## CsMgAlF6 (F-43m)
DFT-HSE06 results
theoretical minimum direct band gap: 8.51 eV